Computed values

[DFT-r2SCAN] Ti₂CuGe₂ (space group C2/m): ⟨ε2^inter⟩ (800–2500 nm) = 31
[DFT-r2SCAN] Mg₆Ga₅Al (space group Immm): average QTAIM atomic volume of Mg = 6.7 Å³, average QTAIM atomic volume of Ga = 30.8 Å³, average QTAIM atomic volume of Al = 27.2 Å³
[DFT-HSE06] AuAlS₂ (space group Ibam): calculated band gap Eg = 2.0 eV
[DFT-r2SCAN] Ba₃Ga₃Ge₂ (space group Cmcm): spectral reflectance R(λ) at 450 nm = 45 %, spectral reflectance R(λ) at 550 nm = 45 %, spectral reflectance R(λ) at 633 nm = 45 %, spectral reflectance R(λ) at 650 nm = 45 %
[DFT-r2SCAN] Y₂Ga₃Sn₃ (space group Pmmm): Y 4d orbital occupancy per atom = 2.3, EF-referenced center of mass of the occupied Y 4d partial DOS = -2.75 eV, Ga 4s orbital occupancy per atom = 1.3, EF-referenced center of mass of the occupied Ga 4s partial DOS = -5.66 eV, Ga 4p orbital occupancy per atom = 1.9, EF-referenced center of mass of the occupied Ga 4p partial DOS = -3.28 eV
[DFT-r2SCAN] Ni2AsTe (space group P-6m2): K0 = 123 GPa
[DFT-r2SCAN] Ta₅Mn (space group C2/m): average Bader charge of Ta = 0.14 e, average Bader charge of Mn = -0.68 e
[DFT-r2SCAN] PaPSe (space group I4/mmm): DOS at the Fermi level (SOC included) = 1.04 per eV per atom
[DFT-r2SCAN] La₃Y₂Pd₂ (space group C2/m): stiffness coefficient c46 = 0.3 GPa
[r2SCAN+rVV10] C₁₄H₁₂CuN₂O₁₀ (space group P1̄): total magnetic moment per atom = 0.0 μB per atom
[DFT-r2SCAN] Hf2Pt9Cu (space group P4/mmm): spectral reflectance R(λ) at 450 nm = 60 %, spectral reflectance R(λ) at 550 nm = 61 %, spectral reflectance R(λ) at 633 nm = 61 %, spectral reflectance R(λ) at 650 nm = 60 %
[DFT-r2SCAN] YPdZn (space group Pnma): K0 = 97 GPa
[DFT-r2SCAN] SrMg₂Zn₂ (space group C2/m): hyperbolic bandwidth = 0.00 eV, ⟨ε2^inter⟩ (800–2500 nm) = 29
[DFT-r2SCAN] Ba2PdPt4Sn3 (space group P-4m2): interband imaginary permittivity ε″ at 3 eV = 7.1, interband imaginary permittivity ε″ at 5 eV = 6.0
[r2SCAN+rVV10] Ag2BeSnSe4 (space group I-4): mh* (ab plane) = 0.93 m_e, hole effective mass along [001] = 0.65 m_e
[DFT-r2SCAN] WCoRh₂ (space group Amm2): calculated band gap Eg = 0.0 eV